Computed values

We ran r2SCAN on HSE06 geometries on a silicon–carbon divacancy in beta-SiC (3C polytype, charge +1, spin 3/2, about C3v symmetry, nucleus: C with 3 Si at 1.84 to 1.85 Å, with the most spin, mean of 3 alike) (remark: a state with opposed spins is lower; not HSE06's ground state; in a test radical the isotropic part was over 25% off the all-electron value) and found that its ¹³C isotropic hyperfine parameter a_iso is 53.3 MHz and its axial component b of the carbon-13 hyperfine tensor (A∥ = a + 2b) is 21.7 MHz.
We ran HSE06 hybrid DFT on a substitutional F impurity in cubic diamond (C) (charge -2, spin 1/2, about Cs symmetry, nucleus: C with 4 C at 1.52 to 1.55 Å, 2.31 Å from the atom with the most spin) and found that its ¹³C isotropic hyperfine parameter a_iso is 48.3 MHz, its axial component b of the carbon-13 hyperfine tensor (A∥ = a + 2b) is 4.33 MHz, its ∫(ρ↑ − ρ↓) dV over the atom's Voronoi cell is 0.038 electrons, its l = 0 projected spin population in the atom's PAW sphere is 0.007 electrons and its site-projected net spin of p character (PAW sphere) is 0.021 electrons.